First-principles data

At the B1WC level, CsNaLi4Bi2 (space group P3m1) (remark: doubtful: it includes the strain energy of another functional's geometry) shows a mixing energy relative to CsNa5Bi2 and CsLi5Bi2 in the P3m1 structure of 2.818 meV atom⁻¹.